Simulation summary

r2SCAN ΔSCF on r2SCAN+rVV10 geometries predicts that an F atom (in F4W; bonded to W; F-W 1.85 Å) of the adsorbed product of the step WF5* → WF4* + F* (earlier: WF6 dissociates at its bond to F) on bare monoclinic HfO2(-111) (coverage 0.76 per nm²) (remark: its lab check passed, but had no case like this; the product may have lower forms; less sure, as electrons probably drifted into a level that the hole pulls down) has a core-level F 1s binding energy (from the vacuum level of the adsorbate-free surface, calibrated to one measured line) of 690.65 eV. r2SCAN ΔSCF on r2SCAN+rVV10 geometries gives an F atom (bonded to Si; one of 2 alike) of intact adsorbed SiF2 on Ru(0001), with a quarter layer of O in hcp hollows (2×2) (coverage 0.99 per nm²) (remark: its lab check passed, but had no case like this; a bond of the surface opens) a core-level F 1s binding energy (from the Fermi level, calibrated to one measured line) of 685.14 eV.